First-principles data

Formula, Space group, Method, Fröhlich coupling constant α of the more strongly coupled carrier (r2SCAN phonons)
chalcopyrite zinc tin phosphide, "I-42d, tetragonal", "r²SCAN's bands and phonons, by Fröhlich's formula", 0.2
zincblende zinc selenide, "F-43m, cubic", "r²SCAN's bands and phonons, by Fröhlich's formula", 0.9